Calculated properties

Task: estimate the LDA result for AgNi (Pm-3m, #221).
Answer: total magnetic moment per atom 0.10 Bohr magnetons per atom